* m-zirconia, complex of Ti replacing Zr and C replacing O, charge +1, spin 1/2, on the O site with 3 Zr at a mean 2.09 Å, about C1 symmetry, nucleus: Zr with 6 O at 2.04 to 2.28 Å and 1 C at 2.39 Å, 2.39 Å from the atom with the most spin: HSE06 hybrid DFT (remark: hardly checked against measurements for such a metal; this charge is never the stable one; the isotropic part is numerically unsure by about 3 MHz; the isotropic part lacks core polarization) isotropic hyperfine parameter a for zirconium-91 -12.6 MHz